Simulation summary

CuO in R-3m, lattice fixed to that of NiO | DFT (LDA) | density of states within about 0.4 eV of the Fermi level 0.640 states/eV per atom | highest zone-centre vibration of the computed cell 467.1 cm⁻¹
NbMo3S8 in Imm2, -0.8% strain applied along the [100] axis | GFN1-xTB (tight binding) | density of states within about 0.4 eV of the Fermi level 0.310 states/eV per atom | energy relative to the unstrained cell 0.368 meV/atom | uniaxial stress, positive in tension -1.078 GPa
WMnZn in Ama2 | DFT (r2SCAN) | density of states within about 0.4 eV of the Fermi level 0.852 states/eV per atom
TiVW2N2 in C2 | DFT (PBEsol) | density of states within about 0.4 eV of the Fermi level 0.445 states/eV per atom
InB5N3As3 in Cm | rSCAN (remark: doubtful) | density of states within about 0.4 eV of the Fermi level 0.034 states/eV per atom
Hf3Ti2Ge3 in P63/mcm | revTPSS | density of states within about 0.4 eV of the Fermi level 0.540 states/eV per atom
W3ZrS4Se4 in P-6m2, +2.4% biaxial strain in the (0001) plane | optB88-vdW | density of states within about 0.4 eV of the Fermi level 0.175 states/eV per atom | energy relative to the unstrained cell 14.05 meV/atom | mean in-plane stress, positive in tension 4.571 GPa
TaVN2 in P3m1 | DFT (PBEsol) | density of states within about 0.4 eV of the Fermi level 0.548 states/eV per atom
Nb4CoS8 in P63/mmc | DFT (r2SCAN) | density of states within about 0.4 eV of the Fermi level 0.398 states/eV per atom
rock-salt YSb in Fm-3m | DFT (PBE) | density of states within about 0.4 eV of the Fermi level 0.157 states/eV per atom
MgCuZn4O6 in P3m1 | DFT (PBE) (remark: doubtful) | density of states within about 0.4 eV of the Fermi level 0.247 states/eV per atom | spin polarisation near the Fermi level -31.67 %
W2NbMoGe2Si6 in Pm, +2% biaxial strain parallel to (001) | DFT (PBE) | density of states within about 0.4 eV of the Fermi level 0.239 states/eV per atom
W3AlMo2N6 in Cm | DFT (PBE) | density of states within about 0.4 eV of the Fermi level 0.322 states/eV per atom
Ta3AlC2 in P63/mmc | LDA (VWN) | density of states within about 0.4 eV of the Fermi level 0.203 states/eV per atom
Th3Tl5 in Cmcm | DFT (r2SCAN) | density of states within about 0.4 eV of the Fermi level 0.553 states/eV per atom
Fe2Co6NiSi3 in I4/mmm, +1% strain applied along the [100] axis | DFT (PBEsol) | density of states within about 0.4 eV of the Fermi level 0.904 states/eV per atom | spin polarisation near the Fermi level -45.48 % | largest spin moment on one atom 2.700 μB | energy relative to the unstrained cell 0.599 meV/atom | uniaxial stress, positive in tension 2.163 GPa